Computed values

Formula; Space group; Case; Theory; Remark; Hole effective mass (harmonic mean over directions) [m_0]
TlO4Cl; F-43m; +0.75% (110) biaxial strain; r²SCAN; doubtful; 3.452
Li4InVO6; Cm; -; LDA; doubtful; 2.308
melilite-type Ba2CdGe2O7; -; in the Ba2ZnGe2O7 lattice; AM05; -; 1.633
LuZrNO2; Pmma; -; r²SCAN; -; 0.535
CO2; P6222; -; r²SCAN; doubtful; 1.736
Zn2GaAl3O8; Cm; -; mBJ; doubtful; 1.924
Al6MoO12; R-3; [11-20]–[1-100] shear strain: +2.25%; r²SCAN; doubtful; 1.015
GaB3N2P2; P-6m2; -; GFN1-xTB (tight binding); doubtful: the gap is so narrow that the bands may be inverted; 0.245